Calculated properties

## α-quartz SiO2, F–vacancy defect pair (F_O–V_O), spin magnetic moments of 0 and 1 μB in charge states +3 and +2, respectively, metastable in charge state +2
HSE06 hybrid DFT results
remark: one charge is never the lowest (negative U); the pair isn't bound at some charges; an unsure charge correction; one vibration describes it poorly; from an extrapolated curve; such values missed their lab check
Huang–Rhys factor S for relaxation in charge state +2 from the geometry of charge state +3: 180

## monoclinic ZrO2 [P2_1/c], interstitial N atom, spin magnetic moments of 0 and 1 μB in charge states +1 and 0, respectively, metastable in charge state +1
r2SCAN meta-GGA results
remark: a lower electronic state was found; one charge is never the lowest (negative U); one vibration describes it poorly; from an extrapolated curve; such values missed their lab check
Huang–Rhys factor S for relaxation in charge state 0 from the geometry of charge state +1: 120

## sinoite (Si2N2O), Bi atom occupying a Si lattice site, spin magnetic moments of 1 and 0 μB in charge states -2 and -3, respectively, metastable in charge state -2
HISS results
remark: it has rearranged away from the named sites; one charge is never the lowest (negative U); the same atoms are lower as another defect; one vibration describes it poorly; such values missed their lab check
Huang–Rhys factor S for relaxation in charge state -2 from the geometry of charge state -3: 72
accepting-mode phonon energy ħΩ for charge state -2, along the -2/-3 configuration coordinate: 15 meV
Huang–Rhys factor S for relaxation in charge state -3 from the geometry of charge state -2: 78
accepting-mode phonon energy ħΩ for charge state -3, along the -2/-3 configuration coordinate: 21 meV
FWHM at 0 K of the luminescence from hole capture by a centre of charge -3: 0.44 eV